{"compound": "Hf₉Ta₃In₁₀", "space_group": "C2/m", "method": "GGA-PBE", "mean separation ⟨d⟩ between tantalum and its 11 closest neighbors [Å]": 3.070, "mean separation ⟨d⟩ between hafnium and its 11 closest neighbors [Å]": 3.108}